With r2SCAN+rVV10, we obtain for Sr<sub>3</sub>La<sub>3</sub>MgTe<sub>8</sub> (strontium lanthanum magnesium telluride) [R-3m] a principal component of the electric field gradient at the strontium site of -1.34 ×10²¹ V/m², a strontium electric field gradient (EFG) asymmetry parameter of 0.63, an abs(C<sub>Q</sub>) for Sr of 9.92 MHz, a Sr NQR frequency ν<sub>NQR</sub> (highest line) of 1.60 MHz, a principal component of the electric field gradient at the lanthanum site of 3.13 ×10²¹ V/m² and a lanthanum electric field gradient (EFG) asymmetry parameter of 0.83.
With r²SCAN, we obtain for Pu<sub>2</sub>CuSi<sub>2</sub> (plutonium copper silicide) [C2/m] a N(E<sub>F</sub>) including spin-orbit coupling of 0.83 per eV per atom.
With r²SCAN, we obtain for Am<sub>2</sub>O<sub>2</sub>Se [P-3m1] a μ_0M_s of 1.49 T and a degree of spin polarisation at the Fermi energy of 100 %.
Calculations on BaCe(PO<sub>4</sub>)<sub>2</sub> (barium cerium(IV) phosphate) [C2] with r²SCAN yield an electron occupation of the 5p subshell per barium atom of 6.0, a band center ε_5p − E<sub>VBM</sub> of occupied Ba states of -9.85 eV, an electron occupation of the 5d subshell per cerium atom of 1.3, a band center ε_5d − E<sub>VBM</sub> of occupied Ce states of -3.53 eV, an electron occupation of the 4f subshell per cerium atom of 0.8 and a band center ε_4f − E<sub>VBM</sub> of occupied Ce states of -1.40 eV.
With r²SCAN, we obtain for Y<sub>2</sub>Zr<sub>2</sub>N<sub>3</sub> (yttrium zirconium nitride) [C2/m] (remark: metallic, and in good metals electrons carry most of the heat) a K/μ of 1.50, a v<sub>l</sub> of 6.97 km/s, a transverse speed of sound of 4.15 km/s, a mean sound speed of 4.59 km/s, a Debye temperature T<sub>D</sub> of 548 K and a minimum lattice thermal conductivity κ<sub>min</sub> of 1.4 W/m-K.
Calculations on La<sub>8</sub>AuGe<sub>5</sub> (lanthanum gold germanide) [I-4] with r²SCAN yield a compression modulus of 52 GPa.
With r²SCAN, we obtain for Li<sub>2</sub>AcInS<sub>4</sub> (lithium actinium indium sulfide) [I-42m] an electron effective mass in the ab plane of 0.47 m_e and an effective electron mass in the c direction of 1.4 m_e.
Calculations on K2NiF4-type F<sub>4</sub>MgRb<sub>2</sub> with r²SCAN yield an average QTAIM atomic volume of Rb of 24.2 Å3, an average QTAIM atomic volume of Mg of 4.5 Å3 and an average QTAIM atomic volume of F of 15.0 Å3.
With r²SCAN, we obtain for Au2GeTe [R-3m] an Au–Ge nearest-neighbor distance of 2.68 Å and an Au–Te nearest-neighbor distance of 2.90 Å.
With r2SCAN+rVV10, we obtain for C<sub>11</sub>H<sub>8</sub>Cl<sub>2</sub>CuN<sub>2</sub>O [P-1] an atomic volume of 10.9 Å³/atom.
With r2SCAN shifted to the HSE06 gap, we obtain for CeNa<sub>2</sub>S<sub>4</sub>Sb [P2/m] a calculated absorption onset energy minus bandgap of 0.29 eV, a photon energy at which the direct absorption coefficient reaches 10 μm⁻¹ of 4.05 eV, a direct contribution to the absorption coefficient at 589 nm of 0.00 per μm and an ideal solar cell efficiency η (thickness L = 0.5 μm, direct absorption) of 12.0 %.
With r²SCAN, we obtain for Sc<sub>2</sub>AgZn<sub>6</sub> intermetallic [P6/mmm] a minimum Zn–Zn interatomic distance of 2.48 Å, an Ag–Zn nearest-neighbor distance of 2.91 Å and a Sc–Zn nearest-neighbor distance of 2.94 Å.
With r²SCAN, we obtain for Hf<sub>2</sub>Co<sub>12</sub>Si<sub>7</sub> (hafnium cobalt silicide) [P-6] a plasma energy of 1.80 eV, an rms band velocity at the Fermi level of 1.63 ×10⁵ m/s, an electrical resistivity times electron MFP of 26.8 ×10⁻¹⁶ Ω m², a minimum plasma frequency of 1.30 eV, a highest plasma frequency ω<sub>p</sub> in any direction of 2.51 eV and a ρλ product along the best axis of 14.4 ×10⁻¹⁶ Ω m².
With r²SCAN, we obtain for ZrTiC [Pmmn] a principal component of the electric field gradient at the zirconium site of 10.4 ×10²¹ V/m², a zirconium electric field gradient (EFG) asymmetry parameter of 0.05, an abs(C<sub>Q</sub>) for Zr of 44.4 MHz, a Zr NQR frequency ν<sub>NQR</sub> (highest line) of 13.3 MHz, a principal component of the electric field gradient at the titanium site of -5.38 ×10²¹ V/m² and a titanium electric field gradient (EFG) asymmetry parameter of 0.23.
With r2SCAN+rVV10, we obtain for KReBr<sub>6</sub> (potassium rhenium bromide) [C2/c] a site-projected magnetic moment of Re of 1.41 Bohr magnetons.
Calculations on PbFCl-type barium fluoride iodide with r2SCAN+rVV10 yield a conduction-band effective mass of 0.47 m_e.
Calculations on F<sub>3</sub>NaO<sub>8</sub>Pr<sub>2</sub>S<sub>2</sub> [C2/c] with r²SCAN yield a K/μ of 2.03, a v<sub>l</sub> of 5.80 km/s, a transverse speed of sound of 3.16 km/s, a mean sound speed of 3.53 km/s, a Debye temperature T<sub>D</sub> of 452 K and a minimum lattice thermal conductivity κ<sub>min</sub> of 1.2 W/m-K.
Calculations on ScPd<sub>2</sub> intermetallic [Pnma] with r²SCAN yield a principal component of the electric field gradient at the scandium site of 1.34 ×10²¹ V/m², a scandium electric field gradient (EFG) asymmetry parameter of 0.97, an abs(C<sub>Q</sub>) for Sc of 7.14 MHz and a Sc NQR frequency ν<sub>NQR</sub> (highest line) of 1.37 MHz.
With r2SCAN+rVV10, we obtain for TlIn<sub>2</sub>AcI<sub>6</sub> (thallium indium actinium iodide) [R3] an electron occupation of the 6d subshell per actinium atom of 1.8, an electron occupation of the 5f subshell per actinium atom of 0.4, a band center ε_5f − E<sub>VBM</sub> of occupied Ac states of -1.88 eV, an electron occupation of the 5p subshell per iodine atom of 5.2 and a band center ε_5p − E<sub>VBM</sub> of occupied I states of -2.09 eV.
Calculations on Ge<sub>3</sub>H<sub>2</sub>K<sub>3</sub>O<sub>10</sub>Tb [Pnma] with HSE06 (remark: 4f levels left out) yield a calculated minimum direct band gap of 5.61 eV.
Calculations on Ta5WAs2 [Immm] with r²SCAN yield an average QTAIM atomic volume of Ta of 16.0 Å3, an average QTAIM atomic volume of W of 20.6 Å3 and an average QTAIM atomic volume of As of 20.4 Å3.
With r2SCAN+U+rVV10, we obtain for CrSn2F6 [C2/c] a m*<sub>DOS</sub> (electrons) of 3.3 m_e, a CB effective density of states at 300 K of 1.5e+20 cm⁻³, an energy distance to the next-lowest conduction band with the same spin orientation of 0.00 eV, a spin splitting between the conduction band edges of 0.39 eV, a hole mass of 12 m_e and a valence-band density-of-states effective mass of 11 m_e.
With r²SCAN, we obtain for Li<sub>3</sub>La<sub>2</sub>CeS<sub>6</sub> (lithium lanthanum cerium sulfide) [C2/m] an avg. Bader charge (Li) of 0.92 e, an avg. Bader charge (La) of 1.90 e, an avg. Bader charge (Ce) of 1.86 e and an avg. Bader charge (S) of -1.40 e.
With r2SCAN+rVV10, we obtain for Cs<sub>2</sub>CuNbS<sub>4</sub> (cesium copper niobium sulfide) [Fddd] an atomic volume of 29.8 Å³/atom.
Calculations on NdAgSn intermetallic [P6<sub>3</sub>mc] with r²SCAN yield an average QTAIM atomic volume of Nd of 21.6 Å3, an average QTAIM atomic volume of Ag of 24.2 Å3 and an average QTAIM atomic volume of Sn of 30.3 Å3.
Calculations on B<sub>2</sub>BaNaO<sub>6</sub>Y [R-3] with r²SCAN yield an E<sub>g</sub> (r2SCAN, no SOC) of 4.59 eV.
With r²SCAN, we obtain for Ga<sub>4</sub>SnO<sub>8</sub> (gallium tin oxide) [C2/m] a conduction-band effective mass of 0.28 m_e.
With r²SCAN, we obtain for ThRu<sub>2</sub>B<sub>2</sub> (thorium ruthenium boride) [Fddd] a colour parameter L* of 76, a CIELAB red-green coordinate a* of 3, a yellowness (b*) of 2 and a chroma in the CIE L*a*b* colour space of 4.
With r²SCAN, we obtain for CuAg<sub>2</sub>Au intermetallic [P4/nmm] a colour parameter L* of 90, a CIELAB red-green coordinate a* of 4, a yellowness (b*) of 17 and a chroma in the CIE L*a*b* colour space of 18.
Calculations on C16H20N6O8Zn [P-1] with HSE06 yield a calculated minimum direct band gap of 3.17 eV and a calculated SOC-corrected band gap of 3.11 eV.
Calculations on BaPd3Pt2 [P6/mmm] with r²SCAN yield an optical reflectivity R at 450 nm of 58 %, an optical reflectivity R at 550 nm of 58 %, an optical reflectivity R at 633 nm of 63 % and an optical reflectivity R at 650 nm of 63 %.
With r²SCAN, we obtain for Ni<sub>5</sub>Ir intermetallic [Cmmm] an electron occupation of the 3d subshell per nickel atom of 8.8, a centre of gravity of the occupied Ni 3d states with respect to the Fermi energy of -2.40 eV, an electron occupation of the 5d subshell per iridium atom of 8.1 and a centre of gravity of the occupied Ir 5d states with respect to the Fermi energy of -3.55 eV.